Within DFT-r2SCAN, Cd4SSe2Te in P-4m2 is found to have an elastic Debye temperature θD of 182.2 K.
RbTaSBr4 in C2 was studied in rVV10, where its elastic Debye temperature θD equals 136.0 K.